{"compound": "Sc4As3Sb", "space_group": "Cmmm, orthorhombic", "method": "PET-OMAD-S (machine-learned potential)", "G_H [GPa]": 45.63, "isotropic Young's modulus in the Voigt–Reuss–Hill (VRH) scheme [GPa]": 115.2, "Voigt-Reuss-Hill Poisson ratio ν_VRH": 0.263, "polycrystalline longitudinal sound velocity [km/s]": 5.215, "speed of sound (shear waves, polycrystal) [km/s]": 2.959, "θ_D from the mean sound velocity [K]": 355.2}
{"compound": "CdZnSn2O6", "space_group": "R3", "method": "MACE-MPA-0 (machine-learned potential)", "G_H [GPa]": 35.54, "isotropic Young's modulus in the Voigt–Reuss–Hill (VRH) scheme [GPa]": 97.65, "elastic stiffness c11 [GPa]": 248.1, "elastic stiffness c12 [GPa]": 124.5, "elastic stiffness c13 [GPa]": 74.85, "elastic stiffness c33 [GPa]": 162.0}
{"compound": "SnPb2CGe2", "space_group": "I-4m2", "method": "PBEsol", "V/N [Å3/atom]": 26.0}
{"compound": "Ta2Nb2VN5", "space_group": "P3m1", "method": "MS-PBEl", "formation energy [eV/atom]": -1.04}